crystal; symmetry; method; remark; energy relative to the composition-weighted average of Zr₃TiTe₈ and Sn₃TiTe₈ in their R3̄m forms [meV atom⁻¹]
Zr₂SnTiTe₈; C2/m, monoclinic; HSE06+D3(BJ); doubtful: it includes the strain energy of another functional's geometry; 29.74